Computed values

Formula & Space group & Theory & net spin moment [μB per atom] \\
\hline
USc2C3 & Immm & r²SCAN & 0.00 \\